First-principles data

r2SCAN gives an indium-on-aluminum substitution (In(Al)) (site 3 of 3) in Al6Ru [Cmcm] (site fraction 1/24) a mean density of states in a window of roughly ±0.4 eV centred on E_F of 0.258 states/eV per atom.

PBEsol predicts that a sulfur-on-fluorine substitution (S(F)) in F6MoSr [Fm-3m] (site fraction 1/24) has a mean density of states in a window of roughly ±0.4 eV centred on E_F of 0.461 states/eV per atom, a spin polarization ratio near the Fermi energy of 98.73 %, a cell spin magnetic moment of 7 Bohr magnetons and a largest local spin magnetic moment μ_spin of 1.242 Bohr magnetons.

HSE06 gives a barium-on-strontium substitution (Ba(Sr)) in AlO6RuSr2 [Fm-3m] (site fraction 1/8) (remark: not the ground state) a theoretical widest gap in the density of states around E_F of 1.793 eV, a theoretical energy gap between occupied and unoccupied states of 1.793 eV, a cell spin magnetic moment of 12 Bohr magnetons and a largest local spin magnetic moment μ_spin of 2.062 Bohr magnetons.

r2SCAN gives a neutral Mg vacancy in MgSc3N [Pm-3m] (35-atom cell) a mean radial displacement of the defect's first coordination shell (positive outward) of 0.022 Å and a displacement d_max of the most displaced host atom of 0.026 Å.